DFT results

With LDA, we obtain for InAl3N4 in Pm a calculated VBM–CBM gap of 2.0 eV. With PBE, we obtain for intermetallic MnFe3Pd2Pt2 in P4mm, tetragonal a cell length a of 2.756 Å, a c lattice constant of 14.92 Å, a theoretical density of 12.09 g/cc, a nearest-neighbor distance averaged over all atoms of 2.689 Å, a minimum first-shell coordination distance d_min of Pd of 2.677 Å and a longest center-to-vertex distance in the Pd coordination polyhedron of 2.756 Å. Calculations on As2 Bi1 Mg3 P1 in P-6m2, hexagonal with PBE yield a mean atomic volume of 30 Å³ per atom. With HSE06@PBE, we obtain for a sheet of ZrSe2 (+3% uniaxial strain in its plane, at right angles to a shortest lattice vector) a calculated Eg (direct) of 1.926 eV. Calculations on ZrSSe in P3m1 (-1.2% uniaxial strain along [11-20]) with optB88-vdW yield an E(ε) − E(0) of 1.301 meV atom⁻¹ and a σ (uniaxial, tension positive) of -1.446 GPa. With LDA, we obtain for a 2D slab of Cr1 Ge1 Te3 (+2.4% in-plane biaxial strain) a highest spin magnetic moment among all atomic sites of 3.271 μ_B. Calculations on WTiO4 in Cmmm (+3% uniaxial strain along [001]) with PET-MAD-S 1.6 (machine-learned potential) yield an E(ε) − E(0) of 7.715 meV atom⁻¹ and a σ (uniaxial, tension positive) of 7.115 GPa. Calculations on Al5 Co2 Mn1 Ni1 Pt1 in Pm, monoclinic (at the lattice parameters of Fe5Co2MnPtNi) with optB86b-vdW yield a N(E) within ~0.2 eV of EF of 0.389 states/eV per atom, a degree of spin polarisation around EF of -10.54 % and a highest spin magnetic moment among all atomic sites of 1.093 μ_B. With PBEsol, we obtain for Mg14CuCoO16 (magnesium copper cobalt oxide) in P4/mmm, tetragonal (remark: doubtful: a reported test of magnetic order or of stability may not show what is said of it) a net magnetic moment μ of 0.1 μ_B/atom. With PBE, we obtain for intermetallic MgAgAl2 in P-6m2, hexagonal (pressurized to 6 GPa) a N(E) within ~0.2 eV of EF of 0.432 states/eV per atom and a mean magnitude of the group velocity on the Fermi surface of 9.674 10⁵ m/s. With PBEsol, we obtain for LaRh3B (lanthanum rhodium boride) in Pm-3m, cubic ([001] axis strained uniaxially by +2.25%) (remark: without LO-TO splitting) a highest Γ-point phonon frequency of 504 cm-1. Calculations on Bi5Sb3 (bismuth antimonide) in R3m, rhombohedral (pressurized to 1.5 GPa) with r²SCAN+rVV10 yield a mean atomic volume of 33 Å³ per atom. Calculations on wurtzite AlN (uniaxially strained by +2% along [11-20], zero transverse strain) with PET-MAD-S 1.6 (machine-learned potential) yield an E(ε) − E(0) of 4.851 meV atom⁻¹ and a σ (uniaxial, tension positive) of 7.268 GPa. Calculations on TaCrMo2N4 (tantalum chromium molybdenum nitride) in P-6m2, hexagonal (uniaxially strained by -2.25% along [11-20], zero transverse strain) with LDA yield a N(E) within ~0.2 eV of EF of 0.440 states/eV per atom. With rev-vdW-DF2, we obtain for ordered Ta0.25Nb0.75P in C2, monoclinic ([100] axis strained uniaxially by -1%) a mean atomic volume of 16 Å³ per atom. Calculations on hexagonal LiO ((0001)-plane biaxial strain: -0.75%) with PBEsol yield an electron effective mass m* of 0.90 m0. With PBEsol, we obtain for intermetallic CoNiSn2 in Pnnm, orthorhombic a theoretical density of 8.882 g/cc, a nearest-neighbor distance averaged over all atoms of 2.556 Å, a cell length a of 5.093 Å, a unit-cell edge length b of 6.771 Å, a c lattice constant of 3.850 Å and a Sn-site bond length averaged over the 8 nearest neighbours of 2.776 Å. With LDA, we obtain for ordered Hf0.5Zr0.5O2 in P-4m2, tetragonal ([110] axis strained uniaxially by -0.8%) a calculated VBM–CBM gap of 4.2 eV. With PBE, we obtain for ScGaAlN3 (scandium gallium aluminum nitride) in P3m1, trigonal ([1-100]–[11-20] shear strain: +3.6%) a calculated VBM–CBM gap of 1.2 eV. Calculations on H2 Li2 O5 Se1 in P21, monoclinic (uniaxially strained by -2.4% along [001], zero transverse strain) with MACE-MPA-0 (machine-learned potential) yield an E(ε) − E(0) of 1.177 meV atom⁻¹ and a σ (uniaxial, tension positive) of -1.298 GPa. Calculations on ordered Mg0.5Zn0.5Se in P3m1, trigonal (+1.6% biaxial strain in (0001), no Poisson relaxation) with PBEsol yield an E(ε) − E(0) of 3.917 meV atom⁻¹ and a ⟨σ∥⟩ (tension positive) of 1.882 GPa. With PBE, we obtain for ordered Sn0.2Si0.3Ge0.5 in R3m, rhombohedral ([1-100] axis strained uniaxially by -1.5%) a c lattice constant of 50.94 Å, a theoretical density of 4.577 g/cc, a nearest-neighbor distance averaged over all atoms of 2.472 Å, a minimum first-shell coordination distance d_min of Ge of 2.436 Å, a longest center-to-vertex distance in the Ge coordination polyhedron of 2.594 Å and a mean lateral strain ε_lat of 0.345 %. With PBE+D3, we obtain for hexagonal GaP ((0001)-plane biaxial strain: -1.5%) an E(ε) − E(0) of 5.848 meV atom⁻¹ and a ⟨σ∥⟩ (tension positive) of -3.051 GPa. With PBEsol, we obtain for SrNi2As2 in I4/mmm (+3% biaxial strain in the (001) plane, other dimensions held) a N(E) within ~0.2 eV of EF of 0.637 states/eV per atom. With PET-OMat-S (machine-learned potential), we obtain for intermetallic CuGaAl in R-3m, rhombohedral a mean atomic volume of 16 Å³ per atom. With SevenNet-l3i5 (machine-learned potential), we obtain for SnTiO2 in R-3m a ΔHf of -2.1 eV per atom. With PBE, we obtain for As1 Ga1 In1 N1 in Cm, monoclinic (remark: doubtful) a N(E) within ~0.2 eV of EF of 0.374 states/eV per atom. Calculations on Ca4Mn6WO16 in Fmm2 with PBE+U yield a ΔHf of -2.4 eV per atom. With PET-OMat-S (machine-learned potential), we obtain for intermetallic Co3RhAl4 in Im-3m, cubic a polycrystalline P-wave velocity of 6.717 km/s, a transverse wave speed cT in a polycrystalline solid of 3.723 km/s and a Debye temperature ΘD from the average sound velocity of 537.0 K. With PBEsol, we obtain for ordered Mg0.25Hg0.75S in Pm, monoclinic a mean atomic volume of 25 Å³ per atom. Calculations on Ge2 Ni3 Pd1 Si2 in Pm, monoclinic (uniaxially strained by +3% along [001], zero transverse strain) with PBEsol (remark: doubtful: the k-mesh, or the interpolation on it, may be too coarse) yield a N(E) within ~0.2 eV of EF of 0.331 states/eV per atom. Calculations on bct Sn in I4/mmm, tetragonal ((110)-plane biaxial strain: +2.4%) with r2SCAN yield a N(E) within ~0.2 eV of EF of 0.508 states/eV per atom, a mean magnitude of the group velocity on the Fermi surface of 15.86 10⁵ m/s and a ⟨σ∥⟩ (tension positive) of 0.906 GPa.